DFT results

the reaction Rh(CH3)(PF3)2* + H* → Rh(PF3)2* + CH4* on the Rh(100) surface was studied in harmonic transition-state theory on optB88-vdW//rev-vdW-DF2 (remark: the same calculation in rev-vdW-DF2 missed its lab check on barriers; a ligand is bound by another atom than usual; the barrier may be far too high, as the path may not begin at the reactant's lowest pose), where its log10 of the reverse rate coefficient in s⁻¹ per surface site at 300 °C, for unit coverages of the reacting species equals 5.3.